First-principles data

[HSE06] Pb3STe4Zn2 (R3m, #160), at 3 GPa: calculated band gap = 0.00 eV
[HSE06] AlC2Cr2Ti (P6_3/mmc, #194), +2.25% shear strain between [11-20] and [0001]: calculated band gap = 0.00 eV
[HSE06] Mo2Ta3W3 (Cmm2, #35): calculated band gap = 0.00 eV
[HSE06] B2 RuV, +1.2% uniaxial strain along [111]: calculated band gap = 0.00 eV; vs expt.: unstrained RuV (CsCl type, Pm-3m): band gap 0 eV (a metal, no gap)